{"compound": "intermediate in the aqueous oxidation of the Si-H bond of Si(SiH3)(OH)2-H (a cluster model of silicon) by H2O2 with HCl", "system": "3 further explicit waters, etchant at 1 mol/L, its parts already together, multistep oxidation; at this point: adduct", "method": "B3LYP-D4/C-PCM", "r(Si–H_leaving) [angstrom]": 1.474}
{"compound": "amorphous In-Zn-O with In:Zn = 1:1", "system": "O atom (bonded to 3 In and 2 Zn; to 3 In without the defect; 3.49 Å from the defect) at an O vacancy with one H 4.1 Å away (charge -1; as H on metal; the missing O was bonded to 2 In and 2 Zn; the metals nearest to the vacant site are Zn at 1.6 Å, In at 1.8 Å, In at 2.5 Å, In at 3.1 Å and Zn at 3.3 Å)", "method": "DFT-r2SCAN", "remark": "such values missed their lab check; a learned potential made the glass; metals trap two of the electrons, and in HSE06 such forms are almost never as stable as charge +1", "¹⁷O quadrupole coupling C_Q (eQV_zz/h) [MHz]": -0.51, "asymmetry ηQ of the quadrupole coupling tensor": 0.66}
{"compound": "Pt", "space_group": "#225", "system": "B-steps, running along a close-packed direction with triangular microfacets, on the (111) surface, no reconstruction, monolayer-high, from the (553) vicinal surface with 10.4 Å wide terraces", "method": "RPBE on rescaled PBEsol geometries", "remark": "such dipoles came out smaller than the few measured ones", "dipole moment per step-edge period μ_step (positive for a work function decrease) [D]": 0.163}
{"compound": "Mo3Si", "space_group": "Pm-3n", "system": "Na on Mo's site", "method": "DFT-r2SCAN", "remark": "not checked against measurements", "heat of solution of sodium (references: bulk Na and bulk Mo) [eV]": 3.36}
{"compound": "In-Ga-Zn oxide (amorphous, 1:1:2 metal atomic ratio)", "system": "In atom (bonded to 5 O; 2.83 Å from the defect) at interstitial H (charge +1; as a hydroxyl; nearest metals Ga at 2.5 Å, Zn at 2.6 Å, Ga at 2.7 Å, In at 2.7 Å and In at 2.8 Å)", "method": "DFT-r2SCAN", "remark": "such values missed their lab check, which had only other elements; a learned potential made the glass; includes a lasting rearrangement of the glass", "nuclear quadrupole interaction constant C_Q(¹¹⁵In) [MHz]": 222, "asymmetry ηQ of the quadrupole coupling tensor": 0.73}
{"compound": "interface-adjacent H interstitial in the Al₂O₃/Al₀.₂₅Ga₀.₇₅N(0001) heterostructure", "system": "2.4 Å into the Al0.25Ga0.75N from interface 2, the N face, (000-1), of Al0.25Ga0.75N against Al2O3, bonded to 1 N at charge +1, bonded to 2 Al + 1 Ga at charge -1", "method": "DFT-r2SCAN", "remark": "one site in one model; a metastable level in HSE06; the same calculation in HSE06 missed its lab check", "defect transition level (0/-1) above EV of Al₀.₂₅Ga₀.₇₅N [eV]": 1.39}
{"compound": "TaN", "space_group": "#189", "system": "ε polymorph", "method": "RPBE", "cell length a [angstrom]": 5.252, "lattice parameter c [angstrom]": 2.936, "measured": "a = 5.191, c = 2.906 Å (ε, hexagonal)"}
{"compound": "SiO₂ on the (110) surface of Si₀.₇₅Ge₀.₂₅ constrained in plane to the silicon lattice", "system": "O atom (bonded to 2 Si at 1.62 to 1.65 Å with an angle of 146°; 3.3 Å from the defect's centre; 0.7 Å into the amorphous SiO2 from the interface) at a Si dangling bond (backed by two Si and one Ge) with added F (charge 0; 0.3 Å into the Si0.75Ge0.25 from the interface) in a stack", "method": "DFT-HSE06", "remark": "one small model of the interface", "net charge on O from ground-state IAO population analysis [e]": -0.89}
{"compound": "zinc-blende ZnS", "space_group": "#216", "system": "Pdᵢ defect, most stable configuration on the diffusion path", "method": "DFT-r2SCAN", "remark": "not checked against measurements", "isotropic elastic dipole in charge state 0 (positive for lattice expansion) [eV]": 5.3}
{"compound": "gaseous CoCl2(SMe2)", "system": "name: dichloro(dimethyl sulfide)cobalt", "method": "binary-encounter-Bethe (BEB) theory on G0W0 levels//ωB97X-D3(BJ)", "remark": "not checked against measurements", "electron-impact total ionization cross section (TICS) at 70 eV [Å²]": 19.2, "electron-impact total ionization cross section (TICS) at 100 eV [Å²]": 19.0, "electron-impact total ionization cross section (TICS) at 200 eV [Å²]": 15.5, "electron-impact total ionization cross section (TICS) at 500 eV [Å²]": 9.38, "electron-impact total ionization cross section (TICS) at 1000 eV [Å²]": 5.77}
{"compound": "CdTe (F-43m) with I on 1.56% of the Te sites (2.3×10²⁰ cm⁻³)", "system": "periodic array of neutral dopants, at the undoped r2SCAN+rVV10 lattice, no spin-orbit coupling", "method": "TASK on r2SCAN geometries", "remark": "not checked against measurements", "relative band velocity at EF (doped/undoped, with the dopant-array band-folding correction)": 0.99, "retained spectral weight (unfolded band, Fermi surface) [%]": 98, "contribution of iodine orbitals to the band on the Fermi surface (FS) [%]": 0.7, "percentage contribution of the replaced atom to the undoped band at the Fermi level [%]": 0.8}
{"compound": "short-circuited HfN(111)/HfO₂(001)/HfN(111) capacitor with a polar Pca2_1 film and N-terminated electrodes", "system": "abrupt-interface monodomain model, film of 8 cation planes numbered in the direction P points, HfN (rock salt) epitaxially strained to the film, P vs. cubic fluorite", "method": "r2SCAN+rVV10", "remark": "not checked against measurements; the electrode is strained by up to 5.8%; an electrode reconstructed", "N(EF) in cation plane 1 [per eV per cation]": 0.00060, "N(EF) in cation plane 2 [per eV per cation]": 1.7e-05, "N(EF) in cation plane 3 [per eV per cation]": 2.1e-06, "N(EF) in cation plane 4 [per eV per cation]": 4.4e-07, "N(EF) in cation plane 5 [per eV per cation]": 3.6e-06, "N(EF) in cation plane 6 [per eV per cation]": 3.8e-05}
{"compound": "tetragonal HfO₂", "system": "Ba(Hf) defect", "method": "DFT-r2SCAN", "remark": "this charge state isn't settled; may be far off, from a poor partition", "Bader charge of the Ba atom in charge state 0 [e]": 1.55, "Bader charge of the Ba atom in charge state -2 [e]": 1.50, "Bader charge of the Ba atom in charge state -4 [e]": 1.40}
{"compound": "dissociation of adsorbed HCOOH into adsorbed CHOH and O on the Ir(111) surface precovered with 1.9 MeCp ligands per nm²", "system": "1.61 nm² of surface per periodic cell", "method": "harmonic transition-state theory on RPBE//rev-vdW-DF2", "remark": "the reactant is unbound in this method, so this means little", "log10 of the forward rate coefficient in s⁻¹ at 200 °C": 2.1, "log10 of the forward rate coefficient in s⁻¹ at 300 °C": 3.8, "log10 of the forward rate coefficient in s⁻¹ at 400 °C": 5.0}
{"compound": "CO on PtSi(011) (axes b < a < c), Si termination, precovered with 5.1 Cl per nm²", "system": "1.58 nm² of surface per periodic cell", "method": "rev-vdW-DF2", "Bader net charge Q_ads [e]": -0.01, "adsorbate-induced work function change [eV]": -0.07, "wavenumber of the stiffest harmonic adsorbate mode [1/cm]": 2070}
{"compound": "In-Ga-Zn oxide (amorphous, 2:1:3 metal atomic ratio)", "system": "O atom (bonded to 3 In and 1 Zn; 3.15 Å from the defect) at an O vacancy holding two H (charge +2; as one H on metal and a hydroxyl; the missing O was bonded to 3 In and 1 Zn; nearest metals In at 2.0 Å, Zn at 2.3 Å, In at 2.4 Å, In at 2.8 Å and Zn at 2.8 Å)", "method": "HSE06 on r2SCAN geometries", "remark": "such values missed their lab check; a learned potential made the glass", "¹⁷O quadrupole coupling C_Q (eQV_zz/h) [MHz]": 2.66}